Simulation summary

Crystal  Space group  Functional  Result
ordered Sc2Ga0.5Al0.5N  P-6m2, No. 187  PET-OMAD-S (machine-learned potential)  elastic constant C44 66.62 GPa; Poisson's ratio (Hill average) 0.226; longitudinal speed of sound in a polycrystal 6.933 km/s; transverse speed of sound in a polycrystal 4.124 km/s; elastic Debye temperature 544.5 K
ZnIn2SnSb4  I-42m, No. 121  PET-MAD-S 1.6 (machine-learned potential)  formation energy -0.2 eV/atom